First-principles data

NiTaO4 [I41md] | Boltzmann equation in r²SCAN+U (remark: without scattering by spins) | ratio of the best direction's lattice thermal conductivity to the worst's at 300 K by the Boltzmann equation in r2SCAN+U 1.30 | lattice thermal conductivity in its worst direction at 300 K by the Boltzmann equation in r2SCAN+U 7.71 W/(m K) | mean lattice thermal conductivity at 300 K by the Boltzmann equation in r2SCAN+U 8.48 W/(m K)